Simulation summary

At the PBE0@PBE level, monoclinic Mo<sub>4</sub>S<sub>5</sub>SeTe<sub>2</sub> in Cm, #8 shows a calculated band gap of 1.82 eV.
At the DFT-PBE level, 4H-SiC in P6<sub>3</sub>mc, #186 (+2.4% equibiaxial strain in (0001), other strain components zero) shows a strain energy of 20.90 meV/atom and a half-trace of the in-plane stress tensor (compression negative) of 12.69 GPa.
At the HSE06@PBE level, trigonal Al<sub>8</sub>P<sub>2</sub>As<sub>3</sub>Sb<sub>3</sub> in P3m1, #156 (uniaxially strained by -2.4% along [0001]) shows a calculated band gap of 0.73 eV.
At the r2SCAN+D3(BJ)-ATM+SOC level, trigonal Hf<sub>8</sub>Mo<sub>4</sub>CN<sub>3</sub> in P-3m1, #164 shows an electronic density of states near the Fermi level (within about 0.4 eV) of 0.796 states/eV per atom.
At the DFT-PBE level, Sn2GeSi5 in Cm shows a volume of 24.3 Å³ per atom.
At the revPBE+D3(BJ) level, In2AlAs2Sb in Imm2 (+2.25% shear strain between [010] and [001]) shows a calculated band gap of 0.00 eV.
According to DFT-PBE, monoclinic MgSnSi<sub>2</sub>O<sub>7</sub> in C2, #5 has a ⟨d⟩ from the Mg site to its 4 NNs of 2.081 Å.
According to DFT-PBEsol, monoclinic Pb<sub>5</sub>CdTe<sub>6</sub> in C2/m, #12 (uniaxially strained by +2% along [100]) has an a-axis length of 7.953 Å, a cell parameter along the b axis of 13.45 Å, a unit cell dimension c of 7.748 Å, a density ρ of 8.138 g cm⁻³, a mean NN distance of 3.121 Å and a minimum first-shell coordination distance d<sub>min</sub> of Cd of 3.052 Å.
According to DFT (LDA), tetragonal Ni<sub>4</sub>MnCu<sub>3</sub> in I4/mmm, #139 ((001)-plane biaxial strain: +1.5%) has a magnetization M of 0.56 μ_B/atom.
At the DFT-PBEsol level, cristobalite-type GeO<sub>2</sub> in P4<sub>1</sub>2<sub>1</sub>2, #92 (uniaxially strained by -0.5% along [110]) shows a strain energy of 0.089 meV/atom and a uniaxial tensile stress (negative in compression) of -0.157 GPa.
At the RPBE level, rhombohedral ScLuO<sub>3</sub> in R3, #146 (remark: doubtful: it includes the strain energy of another functional's geometry) shows a heat of formation of -3.30 eV atom⁻¹.
According to PET-OMat-S (machine-learned potential), hexagonal SnGe in P6<sub>3</sub>mc, #186 has a S-wave velocity of the polycrystalline material of 2.253 km s⁻¹ and a Debye temperature (elastic) of 239.5 K.
According to DFT (LDA), rhombohedral Sc<sub>2</sub>Ge<sub>3</sub>Te<sub>6</sub> in R3m, #160 has a volume of 26.8 Å³ per atom.
According to DFT-PBEsol, monoclinic AsSbSTe<sub>2</sub> in Cm, #8 (remark: doubtful: the gap is so narrow that the bands may be inverted) has a harmonic average of the effective mass of holes over crystal directions of 0.172 mₑ.
At the DFT-PBEsol level, tetragonal SnGeTe<sub>2</sub> in P4/mmm, #123 ((100)-plane biaxial strain: +1%) shows a softest optical mode frequency at q = 0 (negative if unstable) of -94.10 cm⁻¹.
According to DFT-r2SCAN, Hg3Ni3B4O12 in R3 has a magnetization M of 0.09 μ_B/atom.